First-principles data

compound & case & functional & remark & E_ads − E_ads(clean surface), positive if weaker [eV] \\
\hline
Rh(EtCp)(CO)2 adsorbed on Rh(111) precovered with 5.7 NH per nm² & supercell area of 1.57 nm² & rev-vdW-DF2 & this method missed its lab check on clean surfaces; it may split as it lands & 0.91 \\
CH₃CH₂OH on acac-precovered Ir(111) (3.1 acac/nm²) & 1.61 nm² cell, acac: acetylacetonate & optB88-vdW//rev-vdW-DF2 & the same calculation in rev-vdW-DF2 missed its lab check on clean surfaces; the layer has a lower arrangement that the search missed; the search may have missed a lower arrangement of the layer; the clean surface's cell may differ in width & 0.35 \\
Ru(tmm)(CO)3 adsorbed on Ru(10-15) precovered with 8.9 O per nm² & 1.69 nm² cell, tmm: trimethylenemethane & RPBE//rev-vdW-DF2 & the same calculation in rev-vdW-DF2 missed its lab check on clean surfaces; the layer rearranges into a higher form than its reference, and a lower one may exist; an adsorbed state may be short-lived; it may split as it lands; the layer has a lower arrangement that the search missed; the search may have missed a lower arrangement of the layer & 2.15 \\
MoBr₄ adsorbed on Mo(110) with an Si precoverage of 10.7 nm⁻² & supercell area of 1.12 nm² & optB88-vdW//rev-vdW-DF2 & the same calculation in rev-vdW-DF2 missed its lab check on clean surfaces; an adsorbed state may be short-lived; it may split as it lands; the clean surface was searched harder than the layer & 3.78 \\